{"compound": "Ti₃VO₆", "space_group": "R3", "system": "+1.5% [112̄0] uniaxial strain", "method": "MACE-MPA-0 (machine-learned potential)", "strain energy [meV per atom]": 1.063, "axial stress under uniaxial loading (tensile positive) [GPa]": 2.165}